{"formula": "Rb5KBi2", "sg": "No. 187", "xc": "r²SCAN+rVV10", "principal component of the electric field gradient at the potassium site [×10²¹ V/m²]": 3.28, "η of the EFG at K": 0.00, "size of the K NMR quadrupolar coupling CQ [MHz]": 4.78, "highest nuclear quadrupole resonance frequency of potassium [MHz]": 2.39}
{"formula": "Ba2Sr2Mg3", "sg": "No. 166", "xc": "r²SCAN", "principal component of the electric field gradient at the barium site [×10²¹ V/m²]": 4.57, "η of the EFG at Ba": 0.00, "size of the Ba NMR quadrupolar coupling CQ [MHz]": 26.1, "highest nuclear quadrupole resonance frequency of barium [MHz]": 13.0, "principal component of the electric field gradient at the strontium site [×10²¹ V/m²]": -3.18, "η of the EFG at Sr": 0.00}
{"formula": "ScZrPt4Ga2", "sg": "No. 187", "xc": "r²SCAN", "principal component of the electric field gradient at the scandium site [×10²¹ V/m²]": -2.42, "η of the EFG at Sc": 0.00, "size of the Sc NMR quadrupolar coupling CQ [MHz]": 12.9, "highest nuclear quadrupole resonance frequency of scandium [MHz]": 2.76, "principal component of the electric field gradient at the zirconium site [×10²¹ V/m²]": -5.67, "η of the EFG at Zr": 0.00}
{"formula": "chalcopyrite CdSiSb2", "xc": "r²SCAN+rVV10", "principal component of the electric field gradient at the cadmium site [×10²¹ V/m²]": 3.69, "η of the EFG at Cd": 0.00, "principal component of the electric field gradient at the silicon site [×10²¹ V/m²]": 0.19, "η of the EFG at Si": 0.00, "principal component of the electric field gradient at the antimony site [×10²¹ V/m²]": -23.6, "η of the EFG at Sb": 0.73}
{"formula": "ThRhH6", "sg": "R-3m", "xc": "r²SCAN", "principal component of the electric field gradient at the hydrogen site [×10²¹ V/m²]": 0.75, "η of the EFG at H": 0.62, "size of the H NMR quadrupolar coupling CQ [MHz]": 0.052, "highest nuclear quadrupole resonance frequency of hydrogen [MHz]": 0.047}
{"formula": "Y5In2Bi", "sg": "No. 140", "xc": "r²SCAN", "principal component of the electric field gradient at the indium site [×10²¹ V/m²]": 9.68, "η of the EFG at In": 0.83, "size of the In NMR quadrupolar coupling CQ [MHz]": 181, "highest nuclear quadrupole resonance frequency of indium [MHz]": 28.4, "principal component of the electric field gradient at the bismuth site [×10²¹ V/m²]": 2.28, "η of the EFG at Bi": 0.00}
{"formula": "Cs3GaSe3", "sg": "C2/m", "xc": "r²SCAN+rVV10", "principal component of the electric field gradient at the gallium site [×10²¹ V/m²]": 5.40, "η of the EFG at Ga": 0.58, "size of the Ga NMR quadrupolar coupling CQ [MHz]": 22.3, "highest nuclear quadrupole resonance frequency of gallium [MHz]": 11.8}
{"formula": "Mn8Ru", "sg": "I4/mmm", "xc": "r²SCAN", "principal component of the electric field gradient at the ruthenium site [×10²¹ V/m²]": -3.40, "η of the EFG at Ru": 0.00, "size of the Ru NMR quadrupolar coupling CQ [MHz]": 37.8, "highest nuclear quadrupole resonance frequency of ruthenium [MHz]": 11.3}
{"formula": "Cs3Sn2GeBr9", "sg": "No. 164", "xc": "r²SCAN+rVV10", "principal component of the electric field gradient at the tin site [×10²¹ V/m²]": -0.091, "η of the EFG at Sn": 0.00, "principal component of the electric field gradient at the germanium site [×10²¹ V/m²]": -0.042, "η of the EFG at Ge": 0.00, "size of the Ge NMR quadrupolar coupling CQ [MHz]": 0.201, "highest nuclear quadrupole resonance frequency of germanium [MHz]": 0.034}
{"formula": "Sr2MgAu4Sn3", "sg": "No. 115", "xc": "r²SCAN", "principal component of the electric field gradient at the strontium site [×10²¹ V/m²]": 1.54, "η of the EFG at Sr": 0.32, "size of the Sr NMR quadrupolar coupling CQ [MHz]": 11.4, "highest nuclear quadrupole resonance frequency of strontium [MHz]": 1.88, "principal component of the electric field gradient at the magnesium site [×10²¹ V/m²]": 0.52, "η of the EFG at Mg": 0.00}
{"formula": "TaO2 (tantalum dioxide)", "sg": "No. 61", "xc": "r²SCAN", "principal component of the electric field gradient at the tantalum site [×10²¹ V/m²]": -12.2, "η of the EFG at Ta": 0.56, "size of the Ta NMR quadrupolar coupling CQ [MHz]": 931, "highest nuclear quadrupole resonance frequency of tantalum [MHz]": 193}
{"formula": "Ca2PtAl3", "sg": "R-3m", "xc": "r²SCAN", "principal component of the electric field gradient at the calcium site [×10²¹ V/m²]": 0.16, "η of the EFG at Ca": 0.00, "size of the Ca NMR quadrupolar coupling CQ [MHz]": 0.160, "highest nuclear quadrupole resonance frequency of calcium [MHz]": 0.034, "principal component of the electric field gradient at the aluminum site [×10²¹ V/m²]": -0.90, "η of the EFG at Al": 0.61}